First-principles data

monoclinic ZrO2 in P2_1/c, no. 14, silicon–carbon complex (Si_Zr–C_O), charge +3, spin 1/2, on the O site with 3 Zr at a mean 2.09 Å, about C1 symmetry, nucleus: Zr with 7 O at 2.05 to 2.46 Å, 3.21 Å from the atom with the most spin by PBEsol on HSE06 geometries (remark: the isotropic part is numerically unsure by about 3 MHz; the isotropic part lacks core polarization) => isotropic hyperfine parameter a for zirconium-91 -28.5 MHz
HfZrO4 in Pc, no. 7, titanium–magnesium complex (Ti_Hf–Mg_Hf), polar orthorhombic phase, Hf and Zr in alternate (001) planes, charge -1, spin 1/2, about C1 symmetry, nucleus: Zr with 7 O at 2.03 to 2.29 Å, 2.29 Å from the atom with the most spin by r2SCAN on HSE06 geometries (remark: this charge is never the stable one; the isotropic part is numerically unsure by about 3 MHz; the isotropic part lacks core polarization; in a test radical the isotropic part was over 25% off the all-electron value) => isotropic hyperfine parameter a for zirconium-91 8.92 MHz
ZrSiO4 in I41/amd, Al on Si's site next to P on Si's site, charge +1, spin 1/2, about Cs symmetry, nucleus: Zr with 8 O at 2.12 to 2.34 Å, 2.34 Å from the atom with the most spin by r2SCAN on HSE06 geometries (remark: the isotropic part is numerically unsure by about 3 MHz; the isotropic part lacks core polarization; in a test radical the isotropic part was over 25% off the all-electron value) => isotropic hyperfine parameter a for zirconium-91 5.66 MHz
polar orthorhombic HfO2 in Pca2_1, no. 29, zirconium–yttrium complex (Zr_Hf–Y_Hf), charge +1, spin 1, about C1 symmetry, nucleus: Zr with 7 O at 2.03 to 2.26 Å, part of the defect, 4.37 Å from the atom with the most spin by PBEsol on HSE06 geometries (remark: the isotropic part is numerically unsure by about 3 MHz; the electron may be partly the host's own; the isotropic part lacks core polarization) => isotropic hyperfine parameter a for zirconium-91 0.09 MHz